Formula; Symmetry; Case; Functional; Remark; Highest Γ-point phonon frequency [1/cm]
Al7P2As3Sb2; R3m; -3% biaxial strain in the (10-10) plane; DFT-r2SCAN; without LO-TO splitting; 473